First-principles data

Task: estimate the r²SCAN+rVV10 result for the band of the rock of CH3 bonded to C (mixed with the rock of CH2 bonded to C and O; the 3rd highest in wavenumber of 3 such; 3 modes per cell) at the reacting site after the step O-H* + Hf(OEt)4 → O-Hf(OEt)3* + EtOH on α-cristobalite SiO2(101) with 4.9 single silanols per nm² (1.6 nm² cell) (remark: such values missed their lab check in r2SCAN+rVV10; the product may have lower forms).
Answer: intensity-weighted mean harmonic frequency 802 1/cm and harmonic wavenumber ν̃ of the deuterated analogue (D instead of H) 586 1/cm

Task: estimate the DD-r²SCAN result for the fluorine–oxygen complex (F_i–O_i) in diamond cubic silicon (spin state with total moment 1 μB for defect charge 0 and 0 μB for defect charge -1, metastable form of the defect at charge 0) (remark: one charge is never the lowest (negative U)).
Answer: total mass-weighted distortion ΔQ (0/-1) 1.99 amu^½ Å and peak atomic displacement for the 0/-1 charge-state pair 0.21 Å

Q: What does DD-RSH-CAM give for tin incorporated on the tellurium sublattice in BiSbTe3 in P2/m, No. 10 (ordered alloy, 2n site, 1 Sb + 2 Bi nearest neighbours at a mean 3.04 Å) (remark: an unsure finite-size correction; spin-orbit coupling matters here, and is left out; this method missed its lab check)?
A: The (0/2−) thermodynamic transition level above the valence band edge is 0.09 eV and the (0/2−) thermodynamic transition level below the conduction band edge is 0.38 eV.

Q: What does r²SCAN with a full core hole give for an O atom (neighbours Zn at 2.02 Å (which has 5 O), In at 2.03 Å (5 O), In at 2.05 Å (6 O)) in a-In–Ga–Zn–O with cation ratio In:Ga:Zn = 5:1:3 (quenched sample no. 5, free of defects, convolved with a 1 eV broadening function, energies calibrated on the observed peak of ZnO) (remark: not checked against measurements; a learned potential made the glass)?
A: The X-ray absorption cross-section σ at O K-edge peak 1 of 3 is 0.98 Mb, the O K-edge XAS peak cross-section (peak 2 of 3) is 0.81 Mb and the peak absorption cross section σ_peak at the oxygen K edge (3rd peak out of 3) is 0.57 Mb.

Task: estimate the r²SCAN-D4/SMD//B3LYP-D4 result for the breaking of the Si-Ge bond in a cluster model of SiGe, SiF3-Ge(SiH3)3, on reaction with F⁻ in the aqueous phase (associative pathway, 3 additional explicit waters, etchant concentration 1 mol/L) (remark: this method missed its lab check; rough, as its top isn't a saddle; ωB97M-V's barriers for Ge and SiGe are far above those from measured etch rates).
Answer: Gibbs free energy barrier at 25 °C (largest rise from the reactants or any preceding minimum) 26.6 kJ mol⁻¹ and log₁₀(k_TST/s⁻¹) per bond (25 °C, [etchant] = 1 M) 8.1

Q: What does r²SCAN give for the hydrogen–hydrogen complex (H_i–H_i) in CuAu-type InGaAs2 (In and Ga in alternate (001) planes (the real alloy is mostly random), charge 0, Cs symmetry, local vibrational mode: the highest of 4, mainly a stretch of H-H)?
A: The harmonic vibrational wavenumber is 4192 1/cm, the harmonic frequency calculated in the 64-atom host supercell with one k-point is 4157 1/cm and the harmonic wavenumber with deuterium substituted for both of the defect's hydrogen atoms is 2965 1/cm.

Task: estimate the r²SCAN result for the sulfur–sulfur complex (S_Ge–S_Ge) in diamond-cubic germanium in Fd-3m, No. 227 (D3d-symmetric configuration, charge +2, lattice fixed at experiment).
Answer: mean S–Ge distance over 3 neighbors of the other S of the defect pair in a 64-site cell with one k-point 2.385 Å, average S–Ge bond length over 3 bonds to one of the defect's two S atoms in a 64-site supercell with one k-point 2.385 Å and total magnetic moment (spin contribution) 0 Bohr magnetons

Q: What does HSE give for the magnesium–tungsten complex (Mg_Hf–W_Hf) in HfZrO4 (HZO) in Pc, No. 7 (polar orthorhombic phase, Hf and Zr in alternate (001) planes, charge -1, spin 1/2, about C1 symmetry, nucleus: W with 7 O at 1.92 to 2.27 Å, part of the defect and with the most spin) (remark: transition-metal guests' couplings missed their lab check; the orbital term is left out, and may be large; the isotropic part lacks core polarization; in a test radical the isotropic part was over 25% off the all-electron value)?
A: The axial hyperfine parameter b for ¹⁸³W (with A∥ = a + 2b) is -35.7 MHz.

Task: estimate the r²SCAN+rVV10 result for the reaction Ge-Se + NH3 → Ge-NH2 + H-Se of one molecule with one Ge-Se bond in vitreous GeSe (encounter complex at a reactive Ge–Se bond of 2.51 Å, one chosen for a low product, attacked Ge bound to 3 Se, leaving Se bound to 2 Ge, angle 101° to the bond) (remark: a learned potential made the glass).
Answer: net atomic charge on the attacked Ge (Bader) 0.87 e, net Bader charge on the departing Se -0.68 e, q_Bader(N of the molecule) -1.27 e and transferred-H Bader charge 0.44 e

Task: estimate the r²SCAN result for an O atom (neighbours In at 2.15 Å (which has 6 O), In at 2.17 Å (5 O), In at 2.28 Å (6 O), In at 2.37 Å (5 O); 2.5 Å from the defect) at an O vacancy (charge +2; the missing O was bonded to 3 In; nearest metals In at 2.3 Å, In at 2.7 Å, In at 2.8 Å, Zn at 2.9 Å and Zn at 3.0 Å) in non-crystalline In-Zn oxide of metal composition In:Zn = 2:1 (remark: not checked against measurements; a learned potential made the glass; includes a lasting rearrangement of the glass; without the cell's charged background, about 0.2 eV higher per unit of positive charge; with the core hole its sign may differ).
Answer: initial-state contribution to the O 1s binding energy shift from the average over O atoms in the defect-free film 0.05 eV and O 1s binding energy shift in the initial-state approximation, relative to the same atom without the defect 0.44 eV

Q: What does PBEsol on r²SCAN geometries give for Sn migration by the vacancy mechanism in OsAl in Pm-3m (on Al's site, paired with a vacancy of Al) (remark: not checked against measurements; an upper bound; activation energies built on it missed their lab check)?
A: The 3D migration barrier is 4.12 eV and the peak energy of the highest impurity–vacancy exchange step, measured from the most strongly bound impurity–vacancy pair is 3.68 eV.

Q: What does DD-RSH-CAM give for gold incorporated on the titanium sublattice in tetragonal barium titanate in P4mm, No. 99 (remark: the perfect host is probably unstable at 0 K)?
A: The nearest-neighbour distance d_NN of Au (neighbour: O), charge -3 is 2.26 Å and the displacement of Au from the lattice site in charge state -3 is 0.07 Å.